Computed values

We ran rev-vdW-DF2//r²SCAN+rVV10 on the reaction C4H10O3P* + H2 → BuPO3H2 + H* at a full inhibitor layer of butylphosphonic acid (bound by BuPO3H2 → PC4H10O3* + ½ H2; 5.6 per nm²) on clean (100)-oriented TiN surface (supercell area of 1.78 nm²) (remark: r2SCAN+rVV10 missed its lab check on layers' densities and losses) and found that its reaction energy (from the separated reactants to the adsorbed products) is 2.24 eV, its reaction energy (from the separated reactants to the separated products) is 3.61 eV and its desorption energy of the gaseous product is 1.37 eV. When the reaction [C6H6N]* + Hf(OiPr)4 → OiPr* + [C6H6N]Hf(OiPr)3 (Hf(OiPr)4 = tetraisopropoxohafnium) at a full inhibitor layer of aniline (bound by aniline + OH* → C6H6N* + H2O; 4.2 per nm²), less one molecule per cell, on a-HfO2 with a surface OH coverage of 6.7 per nm² (supercell area of 1.19 nm²) is calculated with HSE06-D3(BJ)//r²SCAN+rVV10 (remark: not checked against measurements; one patch of a glass that a learned potential made; the separated products may be too high), the reaction energy (from the separated reactants to the separated products) is 0.30 eV. When the reaction O-H* + Ru(EtCp)2 → O-Ru(EtCp)* + EtCpH (Ru(EtCp)2 = bis(ethylcyclopentadienyl)ruthenium) at a full inhibitor layer of phenylphosphonic acid (bound by PhPO3H2 + OH* → PC6H6O3* + H2O; 3.4 per nm²), less one molecule per cell, on a-SiO2 with a surface OH coverage of 4.1 per nm² (1.45 nm² surface unit cell, gas-phase pressure of 10 Pa) is calculated with transition-state theory on optB88-vdW//r²SCAN+rVV10 (remark: not checked against measurements; from a constrained structure, not a true saddle; one patch of a glass that a learned potential made; the separated products may be too high; the slab has a lower form; with estimated vibrations), the log10 of the net rate per site in s⁻¹, ignoring competing reactions (150 °C) is -18.9, the log10 of the net rate per site in s⁻¹, ignoring competing reactions (250 °C) is -15.5 and the log10 of the net rate per site in s⁻¹, ignoring competing reactions (350 °C) is -13.5. When the reaction Ge-H* + Ru(EtCp)2 → Ge-Ru(EtCp)* + EtCpH (Ru(EtCp)2 = bis(ethylcyclopentadienyl)ruthenium) on Si0.5Ge0.5(100) with Si-OH and Ge-H on every dimer, zigzagging between the two sides of the row (supercell area of 1.22 nm²) is calculated with r²SCAN+rVV10 (remark: crowded by its periodic images; one random arrangement of the alloy), the H-C distance at the transition state (a bond that the reaction forms) is 1.13 Å, the Ru-Ge distance at the transition state (a bond that the reaction forms) is 3.89 Å, the Ge-H distance at the transition state (a bond that the reaction breaks) is 2.71 Å and the lower bound on the transition state's imaginary frequency is 370 cm-1. We ran RPBE//r²SCAN+rVV10 on the reaction Co(iPr-amd)2 → C16H33CoN4* + H* (by C-H scission; Co(iPr-amd)2 = bis(N,N'-diisopropylacetamidinato)cobalt) on clean (0001) facet of Ru (supercell area of 1.57 nm²) (remark: r2SCAN+rVV10 missed its lab check on barriers) and found that its transition-state energy (relative to the separated reactants) is 2.08 eV. We ran transition-state theory on rev-vdW-DF2//r²SCAN+rVV10 on the reaction [C4H9S]* + MoCp2H2 → H* + [C4H9S]MoH(C5H5)2 (MoCp2H2 = bis(cyclopentadienyl)dihydridomolybdenum) at a full inhibitor layer of butanethiol (bound by BuSH → C4H9S* + ½ H2; 6.1 per nm²) on clean (110) facet of W (1.48 nm² surface unit cell, gas-phase pressure of 10 Pa) (remark: not checked against measurements; from a constrained structure, not a true saddle; with estimated vibrations) and found that its log10 of the rate constant of the reaction from the adsorbed state in s⁻¹ (250 °C) is -49.2. When the reaction [C9H21NO3Si]H* + Hf(NMe2)4 → [C9H21NO3Si]Hf(NMe2)3* + HNMe2 (Hf(NMe2)4 = tetrakis(dimethylamido)hafnium) at a full inhibitor layer of (3-aminopropyl)triethoxysilane (bound by APTES → SiC9H22NO3* + H*; 1.7 per nm²) on amorphous Si3N4 with surface densities of 4.3 NH2 and 4.3 NH per nm² (1.16 nm² surface unit cell, gas-phase pressure of 10 Pa) is calculated with transition-state theory on ωB97M-V//r²SCAN+rVV10 (remark: not checked against measurements; an unconfirmed saddle; its edge-sharing tetrahedra may be unusually reactive; one patch of a glass that a learned potential made; the reference layer relaxed to a lower form; the slab has a lower form; with estimated vibrations), the Arrhenius activation energy of the reaction from the adsorbed state (250 °C) is 0.69 eV, the log10 of the rate constant of the reaction from the adsorbed state in s⁻¹ (250 °C) is 6.5, the log10 of the reverse rate constant in s⁻¹ (250 °C) is 7.1 and the log10 of the reaction probability per collision (250 °C) is -8.4. We ran transition-state theory on HSE06-D3(BJ)//r²SCAN+rVV10 on the reaction O-H* + Ru(tmm)(CO)3 → O-Ru(CO)3(tmm·H)* (Ru(tmm)(CO)3 = tricarbonyl(trimethylenemethane)ruthenium) at a full inhibitor layer of aniline (bound by aniline + OH* → C6H6N* + H2O; 4.3 per nm²), less one molecule per cell, on a-InGaZnO4 with a surface OH coverage of 6.9 per nm² (1.16 nm² surface unit cell, gas-phase pressure of 10 Pa) (remark: not checked against measurements; one patch of a glass that a learned potential made; other bonds change too; the product can fall back, so it assumes a further step that takes 1 s; the slab has a lower form; with estimated vibrations) and found that its log10 of the net rate per site in s⁻¹, ignoring competing reactions (150 °C) is -20.5, its log10 of the net rate per site in s⁻¹, ignoring competing reactions (250 °C) is -18.1 and its log10 of the net rate per site in s⁻¹, ignoring competing reactions (350 °C) is -17.4.